First-principles data

When a Zn atom (with a share of the trapped electrons; neighbours O at 1.94, 2.00 and 2.36 Å; nearest metal Ga at 2.42 Å; 1.54 Å from the defect) at an O vacancy (charge 0; the missing O was bonded to 1 Ga and 3 Zn; nearest metals Ga at 1.5 Å, Zn at 1.5 Å, Zn at 2.6 Å, Zn at 2.7 Å and Ga at 3.6 Å) in amorphous-phase InGaZnO₄ is calculated with r2SCAN ΔSCF (remark: not checked against measurements; a learned potential made the glass), the Zn 2p core-level binding energy shift relative to the Zn average in the defect-free film is 0.45 eV.

We ran transition-state theory on optB88-vdW//r2SCAN+rVV10 on the reaction O-H* + SiMe2(NMe2)2 → O-SiMe2(NMe2)* + HNMe2 (SiMe2(NMe2)2 = bis(dimethylamino)dimethylsilane) on a-SiO₂ (4.1 OH/nm²) (1.45 nm² cell, gas at 10 Pa) (remark: not checked against measurements; one patch of a glass that a learned potential made; the slab has a lower form) and found that its decadic logarithm of the rate constant for release of the gaseous product from the surface in s⁻¹ at 250 °C is 12.4.